{"compound": "loss of one Cl atom from adsorbed MoCl4 to the surface, forming MoCl3* and Cl*, on Si-terminated MoSi2(112) in the tetragonal phase", "method": "harmonic transition-state theory on rev-vdW-DF2", "remark": "this method missed its lab check on barriers; the barrier may be too low, as DFT didn't follow the whole path; it probably has a faster way to split", "log10 of the forward rate constant in s⁻¹ at 200 °C": 12.2, "log10 of the forward rate constant in s⁻¹ at 300 °C": 12.3, "log10 of the forward rate constant in s⁻¹ at 400 °C": 12.4, "log10 of the site-normalized backward rate constant in s⁻¹ at unit coverages, 300 °C": -6.1, "base-10 logarithm of the reactive sticking coefficient at 300 °C": 0.0}
{"compound": "Ge(SiH3)3-SiH3 + HO2⁻ reaction in aqueous solution (Ge–Si bond oxidation, SiGe cluster model)", "system": "with 3 extra water molecules treated explicitly, 1 mol L⁻¹ etchant, oxidation via a multistep mechanism", "method": "r2SCAN-D4/SMD//B3LYP-D4", "remark": "this method missed its lab check; the vibrations don't confirm a saddle; a lower path may exist; ωB97M-V's barriers for Ge and SiGe are far above those from measured etch rates", "Gibbs free energy of activation ΔG‡ at 25 °C for the greatest climb from the reactants or any previously reached minimum [kJ mol⁻¹]": 34.7, "log10 of the reaction rate per bond in 1/s from the Eyring equation at 25 °C with 1 M etchant": 6.7}
{"compound": "surface reaction SiCl2N(C(CH3)(NCH3))(CH3)(ads) → Me-amd(ads) + SiCl2(ads) on NiSi2(111) (Si termination)", "system": "Me-amd: N,N'-dimethylacetamidinate", "method": "harmonic transition-state theory on rev-vdW-DF2", "remark": "this method missed its lab check on barriers", "log10 of the forward rate constant in s⁻¹ at 200 °C": 4.9, "log10 of the forward rate constant in s⁻¹ at 300 °C": 6.3, "log10 of the forward rate constant in s⁻¹ at 400 °C": 7.4, "log10 of the site-normalized backward rate constant in s⁻¹ at unit coverages, 300 °C": 6.7}
{"compound": "the reaction Ru(C2H5)Cp(CO)2* → Ru(C2H5)Cp(CO)* + CO* on Ru(0001) precovered with 3.8 NH per nm²", "system": "1.59 nm² cell", "method": "harmonic transition-state theory on RPBE//rev-vdW-DF2", "remark": "may be too fast, as any rise to the separated fragments isn't counted; the reactant is unbound in this method, so this means little", "log10 of the forward rate constant in s⁻¹ at 200 °C": 9.9, "log10 of the forward rate constant in s⁻¹ at 300 °C": 10.5, "log10 of the forward rate constant in s⁻¹ at 400 °C": 10.9}
{"compound": "bixbyite indium oxide", "system": "germanium on the indium site, In(S6) site, q = +1, without phonon-carrier scattering, n_def = 1e20 cm⁻³", "method": "HSE06 (partly with r2SCAN force constants) + T-matrix and Boltzmann transport", "remark": "the same calculation in r2SCAN missed its lab check on dopants that give free carriers; the defect's scattering is probably a little low", "lattice thermal conductivity (LTC) at T = 200 K [W/m-K]": 20.5, "lattice thermal conductivity (LTC) at T = 400 K [W/m-K]": 8.97, "lattice thermal conductivity (LTC) at T = 600 K [W/m-K]": 6.06}
{"compound": "a-InGaZnO (In:Ga:Zn = 3:1:2)", "system": "In atom (with a share of the trapped electrons; neighbours O at 2.13, 2.17, 2.39 and 2.42 Å; nearest metal Zn at 2.63 Å; 2.0 Å from the defect) at an O vacancy (charge 0; the missing O was bonded to 3 In and 1 Zn; nearest metals Zn at 1.5 Å, In at 2.0 Å, In at 2.4 Å, In at 2.7 Å and In at 3.4 Å)", "method": "HSE06 ΔSCF on r2SCAN geometries", "remark": "not checked against measurements; a learned potential made the glass; includes a lasting rearrangement of the glass", "In 3d core-level shift (CLS) from the mean In binding energy in the pristine film [eV]": -0.51}
{"compound": "ReCoB", "space_group": "Pnma", "system": "r2SCAN-relaxed structure, b < a < c", "method": "r2SCAN + SOC", "mean Fermi velocity v_F [×10⁵ m/s]": 2.04}
{"compound": "single Ta adatom on clean Si(100)-p(2×2) with buckled dimers", "method": "HSE06+D3(BJ)//r2SCAN+rVV10", "remark": "the same calculation in r2SCAN+rVV10 missed its lab check on metal adatoms; D3's coefficients switch near this geometry", "adatom adsorption energy E_ads (gas-phase atom as zero, negative if bound) [eV]": -6.429}